Simulation summary

Cu$_2$NiTi$_3$(PO$_4$)$_6$ (space group P1); r2SCAN+U; computed minimum vertical gap between the valence and conduction bands: 1.10 eV
LiTl2YbCl6 (space group P21/c); r2SCAN+rVV10; computed minimum vertical gap between the valence and conduction bands: 0.26 eV; computed E$_g$ (with SOC): 0.23 eV
CaAl$_2$Se$_4$ (space group P4/nbm); HSE06; computed minimum vertical gap between the valence and conduction bands: 3.79 eV; computed E$_g$ (with SOC): 3.42 eV
Li$_2$Ag$_3$PuO$_6$ (space group C2/m); HSE06; computed minimum vertical gap between the valence and conduction bands: 1.78 eV
WMo$_3$Se$_4$S$_4$ (space group P-6m2); r2SCAN+rVV10; computed minimum vertical gap between the valence and conduction bands: 0.67 eV; computed E$_g$ (with SOC): 0.44 eV
C$_{10}$H$_{14}$N$_2$O$_6$ (space group C2); HSE06; computed minimum vertical gap between the valence and conduction bands: 4.46 eV; computed E$_g$ (with SOC): 4.44 eV
C6H6CoNO3P (space group P-1); r2SCAN+rVV10; computed minimum vertical gap between the valence and conduction bands: 1.98 eV
Y$_2$MgS$_4$ (space group Pnma); HSE06; computed minimum vertical gap between the valence and conduction bands: 3.51 eV; computed E$_g$ (with SOC): 3.49 eV; vs experiment: Y2MgS4 (phase not stated): band gap = 2.38 eV (monoclinic)
RbCuIrBr$_6$ (space group C2); HSE06; computed minimum vertical gap between the valence and conduction bands: 1.45 eV; computed E$_g$ (with SOC): 1.32 eV
Ag$_3$SnCl$_7$ (space group Cm); HSE06; computed minimum vertical gap between the valence and conduction bands: 2.45 eV; computed E$_g$ (with SOC): 2.32 eV; computed SOC-corrected minimum direct gap: 2.43 eV
Rb3V2F7 (space group I4/mmm); HSE06; computed minimum vertical gap between the valence and conduction bands: 3.54 eV
Sr2CeSnO6 (space group P21/c); HSE06; computed minimum vertical gap between the valence and conduction bands: 4.28 eV; computed E$_g$ (with SOC): 4.17 eV; computed SOC-corrected minimum direct gap: 4.17 eV
Cu$_2$AuPS$_4$ (space group I-42m); HSE06; computed minimum vertical gap between the valence and conduction bands: 1.93 eV; computed E$_g$ (with SOC): 1.83 eV; computed SOC-corrected minimum direct gap: 1.89 eV
C$_{14}$H$_{15}$N$_3$O (space group P2$_1$); HSE06; computed minimum vertical gap between the valence and conduction bands: 4.53 eV; computed E$_g$ (with SOC): 4.44 eV
V2Se3 (space group P-1); HSE06; computed minimum vertical gap between the valence and conduction bands: 0.91 eV
K$_2$IrH$_6$ (space group Fm-3m); HSE06; computed minimum vertical gap between the valence and conduction bands: 2.23 eV
In$_3$AlN$_4$ (space group Cm); HSE06; computed minimum vertical gap between the valence and conduction bands: 1.41 eV; computed E$_g$ (with SOC): 1.42 eV
Pb2Gd2O7 (space group Fd-3m); HSE06; computed minimum vertical gap between the valence and conduction bands: 2.26 eV; computed E$_g$ (with SOC): 2.23 eV
TlEuI$_3$ (space group Cmcm); HSE06; computed minimum vertical gap between the valence and conduction bands: 2.89 eV
LiBa$_2$TcH$_6$ (space group P-3m1); HSE06; computed minimum vertical gap between the valence and conduction bands: 2.61 eV; computed E$_g$ (with SOC): 2.50 eV
Cs$_2$MgGeO$_4$ (space group Pc); HSE06; computed minimum vertical gap between the valence and conduction bands: 5.43 eV; computed E$_g$ (with SOC): 5.43 eV
CaCrGe$_2$O$_6$ (space group P2$_1$/c); HSE06; computed minimum vertical gap between the valence and conduction bands: 2.09 eV
Cs2Ni2US4 (space group C2/m); HSE06; computed minimum vertical gap between the valence and conduction bands: 0.87 eV
Cs2ThBr6 (space group Fm-3m); HSE06; computed minimum vertical gap between the valence and conduction bands: 5.25 eV; computed E$_g$ (with SOC): 5.09 eV; computed SOC-corrected minimum direct gap: 5.09 eV